First-principles data

Task: estimate the r2SCAN+SOC result for a neutral Al-on-Zr antisite defect (Al_{Zr}) in Zr2NiAl8 (space group No. 123) (calculated in a cell of 33 atoms).
Answer: average DOS within approximately ±0.4 eV of the Fermi level 0.334 states/eV per atom

Task: estimate the HSE06 result for P substituting for S in Ti2S3 (space group R-3) (1 in 18).
Answer: average DOS within approximately ±0.4 eV of the Fermi level 0.362 states/eV per atom